Within PBEsol, the band of the O-H stretch of OH bonded to Si (one mode per cell) at the reacting site before the step O-SiMe3* + InMe3 → O-InMe2* + SiMe4 (earlier: SiMe3(NMe2) binds at O-H and loses NMe2 as HNMe2) on SiO2(101) (α-cristobalite, 4.9 single silanols/nm²) (1.6 nm² cell) is found to have an average interatomic distance in the bonds that stretch of 0.975 Å.